At the r2SCAN level, Eu6TeO12 in R-3 shows a Te-site Vzz of 3.56 ×10²¹ V/m² and an EFG asymmetry parameter η at the Te site of 0.00. According to r2SCAN, V8CN2 in C2/m has a C-site Vzz of -0.71 ×10²¹ V/m², an EFG asymmetry parameter η at the C site of 0.16, a N-site Vzz of 2.08 ×10²¹ V/m², an EFG asymmetry parameter η at the N site of 0.85, an unsigned quadrupole coupling constant (QCC) of N of 1.03 MHz and a max. NQR freq. (N) of 0.991 MHz.